[CCSD(T)//ωB97X-D3(BJ)] the gas-phase dissociative ionization e⁻ + TeCl(NHtBu) → TeCl⁺ + NHtBu + 2 e⁻ (remark: not checked against measurements): minimum energy thermochemically required for the reaction at 0 K = 11.14 eV
[B2GP-PLYP-D3(BJ)//ωB97X-D3(BJ)] gas-phase dissociative electron attachment e⁻ + LaCp2Br → LaCp2⁻ + Br (remark: not checked against measurements; a ground state's spin is unsure): minimum energy thermochemically required for the reaction at 0 K = 4.42 eV